Simulation summary

Q: What does r2SCAN+rVV10 give for ZrSeS2 [P21/m]?
A: The density ρ is 4.37 g/cc, the energy above the lowest-energy combination of other phases is 54 meV per atom and the cohesive energy is 5.04 eV per atom.

Task: estimate the r2SCAN+rVV10 result for CuZn2AlSe4 [I-42m].
Answer: density ρ 5.09 g/cc, energy above the lowest-energy combination of other phases 0 meV per atom and cohesive energy 3.54 eV per atom

Task: estimate the r2SCAN+U result for LiMnVO4 [P4122].
Answer: density ρ 4.00 g/cc and energy above the lowest-energy combination of other phases 13 meV per atom

Task: estimate the r2SCAN+rVV10 result for SnS [Cmc21].
Answer: density ρ 5.07 g/cc, energy above the lowest-energy combination of other phases 7 meV per atom and cohesive energy 3.79 eV per atom
Experiment gives SnS (Pnma) a density of 5.08 g/cm³ (288 to 298 K) and a cohesive energy of 682 kJ/mol (heats of formation).

Task: estimate the r2SCAN result for BiSnSbO6 [P312].
Answer: density ρ 7.34 g/cc and cohesive energy 4.40 eV per atom

Task: estimate the r2SCAN result for Y2SnSe [Cmcm].
Answer: density ρ 6.02 g/cc, energy above the lowest-energy combination of other phases 49 meV per atom, cohesive energy 4.94 eV per atom and D(EF) 0.45 per eV per atom

Task: estimate the r2SCAN result for Ta3Al2C [P4132].
Answer: density ρ 11.50 g/cc, energy above the lowest-energy combination of other phases -3 meV per atom, cohesive energy 6.97 eV per atom and D(EF) 0.28 per eV per atom

Task: estimate the r2SCAN+rVV10 result for Au2InTe3 [Cc].
Answer: density ρ 7.81 g/cc, energy above the lowest-energy combination of other phases 66 meV per atom, cohesive energy 3.08 eV per atom and D(EF) 0.39 per eV per atom

Task: estimate the r2SCAN result for Li3AsO4 [Pmn21].
Answer: density ρ 3.20 g/cc, energy above the lowest-energy combination of other phases -146 meV per atom and cohesive energy 4.46 eV per atom
In experiments on Li3AsO4 (Pmn21), the density is 3.07 g/cm³ (orthorhombic, 288 K).

Task: estimate the r2SCAN+U result for spinel MgIn2O4 [Fd-3m].
Answer: density ρ 5.90 g/cc and energy above the lowest-energy combination of other phases 39 meV per atom

Q: What does r2SCAN+rVV10 give for Zr4Pt2N [Fd-3m]?
A: The density ρ is 10.52 g/cc, the energy above the lowest-energy combination of other phases is -2 meV per atom, the cohesive energy is 7.18 eV per atom and the D(EF) is 0.20 per eV per atom.

Q: What does r2SCAN give for Ca2TaMoO6 [P21/c]?
A: The density ρ is 6.19 g/cc, the energy above the lowest-energy combination of other phases is 33 meV per atom and the cohesive energy is 6.45 eV per atom.